bixbyite In2O3 (space group Ia-3), Mg on In's site next to Zn on In's site, charge -1, spin 1/2, on the In site with 6 O at a mean 2.18 Å and the In site with 6 O at a mean 2.19 Å, about C1 symmetry, nucleus: O with 2 In at 2.17 to 2.26 Å and 1 Mg at 2.18 Å, with the most spin | HSE (remark: this charge is never the stable one) | spin-up minus spin-down p occupation in the atom's PAW sphere 0.688 electrons